Simulation summary

Formula & Symmetry & Case & Method & Remark & Result \\
\hline
ordered Hf$_{0.5}$Zr$_{0.5}$O$_{2}$ & Pc & La$_{Zr}$-N$_{O}$ associate, an ordered alloy, in its lowest form at each charge & r²SCAN & its two charges lie on unlike sites or axes; not checked against measurements & (2+/+) level relative to the valence band maximum 0.90 eV; pressure coefficient of the energy separation from the VBM up to the (+2/+1) level -6 meV/GPa; pressure coefficient of E$_{C}$ − ε(+2/+1) 19 meV/GPa \\
sapphire (alumina) & - & C$_{Al}$-H$_{i}$ associate, in its lowest form at each charge & r²SCAN & depends on the cell's size; not checked against measurements & (2+/0) level relative to the valence band maximum 2.52 eV; pressure coefficient of the energy separation from the VBM up to the (+2/0) level -17 meV/GPa; pressure coefficient of E$_{C}$ − ε(+2/0) 67 meV/GPa \\
BiSbTe$_{3}$ & P2/m & Ti$_{Bi}$, an ordered alloy & G0W0 from r2SCAN + r2SCAN+rVV10 relaxation energies & an unsure finite-size correction; spin-orbit coupling matters here, and is left out; less sure for a partly filled d or f shell; not converged with the cell's size; not checked against measurements & (+/0) level relative to the valence band maximum 0.49 eV \\
ordered Mg$_{0.25}$Zn$_{0.75}$Se & P-43m & B$_{i}$, an ordered alloy & G0W0 from r2SCAN + r2SCAN relaxation energies & a lower state may be missing; the host's gap may be too narrow; not converged with the cell's size; not checked against measurements & (+/0) level relative to the valence band maximum 2.46 eV; (0/-) level relative to the valence band maximum 2.57 eV \\
ordered Ga$_{0.25}$Al$_{0.75}$P & P-43m & Sn$_{P}$, an ordered alloy & HSE & a charge may not be stable; not checked against measurements & (2+/+) level relative to the valence band maximum 0.06 eV; (2+/+) level's depth below the conduction band minimum 2.24 eV \\
2% biaxially compressed free-standing ML 2H-MoS$_{2}$ containing one F_S defect & - & - & rev-vdW-DF2 & such values missed their lab check & (+/0) level relative to the valence band maximum 0.97 eV; (+/0) level's depth below the conduction band minimum 0.84 eV; absolute (+1/0) transition level (vacuum level = 0) -5.10 eV; (0/-) level relative to the valence band maximum 1.75 eV; (0/-) level's depth below the conduction band minimum 0.06 eV; absolute (0/-1) transition level (vacuum level = 0) -4.32 eV \\
zinc-blende gallium phosphide & - & Ir$_{Ga}$, net spin 0 μB at charge +2 and 1 μB at charge +1 & HISS & this method missed its lab check & (2+/+) level relative to the valence band maximum 0.24 eV; (2+/+) level's depth below the conduction band minimum 2.30 eV \\
interstitial Sn in a-C:H (36 at.% H) & - & mean over cells' lowest sites & DD-PBE0 on r2SCAN geometries & not checked against measurements; the glass is a bond-switching model; charge or spin leaves the guest in some cells; inside a band & (2+/+) level relative to the valence band maximum -0.45 eV \\